r2SCAN gives an O atom (bonded to 1 In, 1 Ga and 1 Zn; 2.93 Å from the defect) at an O vacancy (charge 0; the missing O was bonded to 2 Ga and 1 Zn; nearest metals Ga at 1.6 Å, Ga at 1.6 Å, Zn at 2.0 Å, Zn at 3.8 Å and In at 3.8 Å) in glassy InGaZnO₄ (remark: not checked against measurements; a learned potential made the glass; with the core hole its sign may differ) an O 1s binding energy shift without final-state effects, relative to the O average in the defect-free film of -0.17 eV and an initial-state O 1s core-level binding energy shift relative to the same atom in the defect-free structure of 0.01 eV.